First-principles data

Fe2LaSrO6 in Fm-3m, #225; r2SCAN (remark: doubtful: the cell and its end members may not have kept one structure); mixing energy relative to SrFeO3 and LaFeO3 in the Pm-3m structure -45.14 meV/atom